Computed values

DFT (r2SCAN) predicts that RhAl (space group Pm-3m) (in tension along [100], other stresses relaxed) (remark: not checked against measurements; approximate; only a few wavevectors were tested) has an ideal strength (true stress, limited by phonon instability) of 27.8 GPa and a tensile engineering strain at first instability of 26.5 %.

DFT (r2SCAN) predicts that SrF2 (space group Fm-3m, cubic) (CaF2 prototype, tensile axis ∥ [110], all other σ_ij = 0) (remark: not checked against measurements; approximate; only a few wavevectors were tested) has an ideal strength (true stress, limited by phonon instability) of 9.58 GPa and a tensile engineering strain at first instability of 14.1 %.